rev-vdW-DF2//r2SCAN+rVV10 run on clean Ru(0001) surface, reaction HfCp(OMe)3 → C8H13HfO3* + H* (by C-H scission; HfCp(OMe)3 = (cyclopentadienyl)trimethoxohafnium) at a full inhibitor layer of bis(dimethylamino)dimethylsilane (bound by SiMe2(NMe2)2 → SiC6H17N2* + ½ H2; 1.9 per nm²), 1.57 nm² periodic slab model (remark: not checked against measurements; an unconfirmed saddle) finished: transition-state energy (relative to the separated reactants) = 0.53 eV, activation barrier (from the adsorbed state) = 1.14 eV, shift of the transition-state energy by the inhibitor (inhibited less uninhibited surface, each at its best site) = 2.37 eV
HSE06-D3(BJ)//r2SCAN+rVV10 run on a-SiO2 slab with 4.1 surface OH per nm², reaction [CHO2]* + MoCl5 → Cl* + [CHO2]MoCl4 at a full inhibitor layer of HCOOH (bound by HCOOH + OH* → CHO2* + H2O; 4.1 per nm²), less one molecule per cell,, 1.45 nm² periodic slab model (remark: not checked against measurements; a higher saddle may lie on the way; an unconfirmed saddle; one patch of a glass that a learned potential made; the slab has a lower form) finished: transition-state energy (relative to the separated reactants) = 0.23 eV, activation barrier (from the adsorbed state) = 1.24 eV
r2SCAN+rVV10 run on bare W(110), reaction MoCl5 → MoCl4* + Cl* at a full inhibitor layer of butyltrihydroxysilane (bound by Si(nBu)(OH)3 → SiC4H11O3* + ½ H2; 5.4 per nm²), 1.48 nm² cell (remark: not checked against measurements; from a constrained structure, not a true saddle; the inhibitors move aside, over an unknown barrier) finished: transition-state energy (relative to the separated reactants) = 3.50 eV, shift of the transition-state energy by the inhibitor (inhibited less uninhibited surface, each at its best site) = 10.26 eV
r2SCAN+rVV10 run on amorphous SiCN:H dielectric whose H atomic fraction is 39% (represented by Si36N22C28H54), reaction Si-H + HF → Si-F + H2 of one molecule with one Si-H bond, one typical 1.47 Å Si–H bond, bonded neighbours: 1 H and 3 N for the target Si, 1 Si for the outgoing H (remark: barely checked against measurements; the glass is a bond-switching model; probably about 0.2 eV too low, to judge by coupled cluster on molecules) finished: transition-state energy (relative to the free gas and the empty glass) = 1.11 eV, activation barrier (from the molecule's lowest state beside the bond) = 1.60 eV